DFT results

crystal; space group; system; theory; result
TaNbMo2P4; Amm2; under biaxial strain of -1.5% in the (001) plane; r2SCAN meta-GGA; "longest distance from Nb to its first shell of neighbours 2.519 Å; strain normal to the (001) plane 1.267 %"
Hf2NbTi5Si8; Pmm2; -; r2SCAN meta-GGA; longest distance from Nb to its first shell of neighbours 2.887 Å